When the (11-20) PtSrTeO6 surface (P312, no. 149) (7.9 Å film) is calculated with TM, the ionization potential (IP) is 5.70 eV.
When a substitutional Br impurity at the Cl site in a sheet of SbSeCl (1 in 12) is calculated with r2SCAN, the substitution energy is 0.20 eV.
We ran r2SCAN on the (100) Mg5STe4 surface (I-4m2, no. 119) (4.5 Å film) and found that its mean distance to the closest neighbouring atom is 2.614 Å, its z_max − z_min of the slab's atomic positions is 3.841 Å and its minimum atomic pair distance r_min is 2.385 Å.
When Ti2SiGe3 (Pm, no. 6) is calculated with PBEsol, the G_VRH is 90.62 GPa, the Young's modulus E in the Hill approximation is 218.8 GPa, the energy of mixing ΔE_mix (reference states: TiSi2 and TiGe2, both in space group Cmcm) is 5.360 meV per atom, the Poisson's ratio (Hill) is 0.207, the polycrystalline longitudinal elastic wave velocity vl is 6.289 km/s and the isotropic aggregate VS is 3.822 km/s.
We ran r2SCAN on a neutral Hg vacancy in Pd5HgSe (P4/mmm) (28-atom cell, from the pure elements) and found that its E_f is 2.24 eV.
When the (110) In2Sr3As4 surface (C2/m, no. 12) (12.1 Å film) is calculated with rev-vdW-DF2, the calculated lowest direct band-gap energy E_dir is 0.661 eV.
We ran HSEsol on neutral interstitial Ca in AlGa4Zn3Ca2 (P-4m2, no. 115) (30-atom cell) and found that its density of states N(E) averaged over approximately EF ± 0.4 eV is 0.198 states/eV per atom.
We ran LDA on Pb substituting for V in ilmenite-type CuVO3 (R-3) (1 in 8) (remark: doubtful: it includes the strain energy of another functional's geometry) and found that its substitution energy is 6.94 eV.
When the (100) MoGaO4F surface (P4/nmm, no. 129) (13.6 Å film) is calculated with SCAN+rVV10, the calculated bandgap energy is 3.46 eV.
We ran PET-OMat-S (machine-learned potential) on AuPdMg3 (Cmcm, no. 63) (remark: without LO-TO splitting) and found that its highest-frequency Γ mode without LO–TO splitting is 283 cm⁻¹.
When the (110) AuMoTi2 surface (Fm-3m, no. 225) (6.7 Å film) is calculated with optB88-vdW (remark: doubtful: it includes the strain energy of another functional's geometry), the surface energy is 2.15 J/m^2.
When a neutral vacant Zr site (site 2 of 3) in TiZr7N8 (P4/mmm, no. 123) (32-atom cell) is calculated with LDA, the density of states N(E) averaged over approximately EF ± 0.4 eV is 0.348 states/eV per atom.
When a substitutional Sn impurity at the Te site in 2H-WTe2 (1 in 16) is calculated with PBEsol (remark: doubtful: it includes the strain energy of another functional's geometry), the substitution energy is 2.20 eV.
When a substitutional B impurity at the N site (site 1 of 2) in ZrY5N6 (C2/m, no. 12) (1 in 18) is calculated with optPBE-vdW, the substitution energy is 4.55 eV.
We ran PBEsol on tetragonal GaAgS2 and found that its lattice parameter along the a axis is 5.652 Å and its cell length c is 10.48 Å. Experiment gives it a = 5.755 Å.
We ran PBEsol on the (11-20) CdScCsCl6 surface (P312, no. 149) (10.0 Å film) and found that its electron affinity is 4.08 eV.